Calculated properties

* CoHPO3·H2O in Pca2_1: r2SCAN+U+rVV10 shear modulus 27.1 GPa, Young's modulus 69.5 GPa, Poisson ratio 0.28, density 2.96 g/cm³, hydrostatic bulk modulus 49.7 GPa, universal anisotropy index 1.3
* In5Br3Cl2 in C2/m: r2SCAN+SOC valence spin splitting 0.00 meV, valence spin splitting coefficient α 0.00 eV Å, conduction spin splitting 0.00 meV, conduction spin splitting coefficient α 0.00 eV Å
* K3Au3Bi2 in R-3m: r2SCAN+rVV10 shifted to the HSE06 gap refractive index at long wavelengths 3.54, electronic permittivity 12.5, refractive index at 589 nm 4.39, birefringence at long wavelengths 0.195, birefringence at 589 nm 0.544, onset of direct absorption at 1 per μm 1.23 eV
* MgZr(BO3)2 in R-3: r²SCAN volume 9.9 Å³/atom